According to r²SCAN, LiSr2AgO4 (space group No. 123) has a formation energy of -2.05 eV per atom.
At the PBEsol+D3 level, AuAlS2 (space group I-42d) shows a formation energy of -0.68 eV per atom.
According to HSE06, ZnRuAs (space group No. 189) (remark: doubtful: it includes the strain energy of another functional's geometry) has a formation energy of -0.15 eV per atom.
At the PET-MAD-S 1.6 (machine-learned potential) level, ordered Sn0.5Ge0.25Si0.25 (space group No. 42) shows a formation energy of 0.22 eV per atom.